First-principles data

[DFT (PBE)] hafnium(IV) nitride [P2/m]: calculated density = 8.78 g cm⁻³, formation energy with respect to competing phases = 96 meV/atom, E_coh per atom = 7.25 eV/atom [lab value: Hf3N4 (cubic (c-Hf3N4), I-43d): density = 13.06 g/cm³]
[the learned potential PET-OMATPES, at its own relaxed structure and not DFT's] Nb2Mn4FeB2 [Pmmn]: volume V after geometry optimisation with a machine-learned force field = 12.89 Å^3/atom, MLIP formation energy (MLIP-relaxed structures) = -0.294 eV/atom, formation energy with respect to competing phases, with relaxations and energies from the same ML interatomic potential = 68 meV/atom